Computed values

When the (111) face of half-Heusler YNiSb (Y-terminated, with Ni beneath, from the bulk band edges) is calculated with DFT-r2SCAN, the electron affinity is 2.68 eV. We ran DFT-r2SCAN on the (100) face of triclinic strontium pyrovanadate (terminated by 2 O, with O beneath, from the bulk band edges) and found that its electron affinity is 4.01 eV. When the (10-10) face of Sr3Te2Se (No. 164) (terminated by half a plane of SrSe, with SrTe beneath, from the bulk band edges) is calculated with DFT-HSE06, the electron affinity is 2.29 eV. When the (001) face of C24H28Nd2O26 (No. 2) (O-terminated, with H and HO beneath, from the bulk band edges) is calculated with r2SCAN+rVV10 (remark: 4f levels left out), the electron affinity is 3.38 eV. When the (110) face of tetragonal barium titanate (terminated by half a plane of O, with BaTiO beneath, from the bulk band edges) is calculated with DFT-HSE06, the electron affinity is 3.43 eV. In experiments on BaTiO3 (P4mm), the electron affinity is 3.82 eV. We ran DFT-HSE06 on the (100) face of vanadium antimonate (VSbO4) (No. 109) (O-terminated, with VSbO2 beneath, from the bulk band edges) and found that its electron affinity is 4.86 eV. We ran r2SCAN+rVV10 on the (001) surface of Tl4Nb2S11 (P-1) (ending in S over Tl, from the bulk band edges) and found that its electron affinity is 3.83 eV. We ran DFT-HSE06 on the (10-10) face of SrSbAsO6 (No. 149) (terminated by 2 O, with As beneath, from the bulk band edges) and found that its electron affinity is 4.73 eV. When the (130) face of yttrium manganese sulfide (Y2MnS4) (No. 36) (S-terminated, with Y and S beneath, from the bulk band edges) is calculated with DFT-HSE06, the electron affinity is 3.37 eV. When the (101) face of Rb2BiMoO4(PO4) (No. 73) (terminated by half a plane of O, with O, half a plane of O and Rb beneath, from the bulk band edges) is calculated with DFT-r2SCAN, the electron affinity is 2.83 eV. When the (11-22) face of CaSiTeO6 (No. 149) (O-terminated, with O beneath, from the bulk band edges) is calculated with DFT-HSE06, the electron affinity is 3.45 eV. We ran DFT-HSE06 on the (010) face of Sr4Ga(CN2)N3 (No. 14) (terminated by half a plane of Sr, with Sr beneath, from the bulk band edges) and found that its electron affinity is -0.10 eV. When the (11-1) face of Cu2InGaTe2Se2 (No. 5) (Cu-terminated, with Te beneath, from the bulk band edges) is calculated with r2SCAN+rVV10, the electron affinity is 4.47 eV. When the (010) face of magnesium vanadium oxide (MgVO3) (No. 63) (O-terminated, with MgV beneath, from the bulk band edges) is calculated with DFT-HSE06, the electron affinity is 3.19 eV. When the (0001) face of intermetallic CaMg2Bi2 (No. 164) (Mg-terminated, with Bi beneath, from the bulk band edges) is calculated with DFT-HSE06, the electron affinity is 2.60 eV. We ran DFT-r2SCAN on the (010) face of Sr2PO3N (No. 62) (O-terminated, with Sr2PON beneath, from the bulk band edges) and found that its electron affinity is 0.59 eV. When the (11-1) surface of NbS4 (C2/c) (ending in 3 S over S, from the bulk band edges) is calculated with r2SCAN+rVV10, the electron affinity is 3.76 eV. When the (01-1) face of Ba3Mo2O2(PO4)4 (No. 2) (terminated by O (out of BaO2P), with O, BaOP (out of BaO2P) and 2 O beneath, from the bulk band edges) is calculated with r2SCAN+U, the electron affinity is 4.23 eV. We ran DFT-HSE06 on the (10-10) surface of La4Ge3S12 (R3c) (ending in S over Ge, from the bulk band edges) and found that its electron affinity is 3.57 eV. We ran r2SCAN+rVV10 on the (100) face of Mg2Cd2Te3Se (No. 5) (terminated by Cd (out of MgCd), with 2 Te, MgCd and TeSe beneath, from the bulk band edges) and found that its electron affinity is 3.74 eV. When the (10-10) face of silica (SiO2) (No. 182) (terminated by half a plane of O, with Si2O beneath, from the bulk band edges) is calculated with DFT-r2SCAN, the electron affinity is 2.32 eV. As measured, SiO2 (amorphous) has an electron affinity of 0.9 eV (300 K, approximate). When the (01-120) face of CdIn4As4Se (No. 160) (CdIn4As4Se-terminated, with CdIn4As4Se beneath, from the bulk band edges) is calculated with DFT-HSE06, the electron affinity is 4.75 eV. We ran DFT-r2SCAN on the (010) face of strontium azide (Sr(N3)2) (No. 70) (terminated by 2 N, with SrN2 beneath, from the bulk band edges) and found that its electron affinity is 2.07 eV. When the (101) face of strontium palladium fluoride (SrPdF4) (No. 140) (F-terminated, with Sr beneath, from the bulk band edges) is calculated with DFT-HSE06, the electron affinity is 2.53 eV.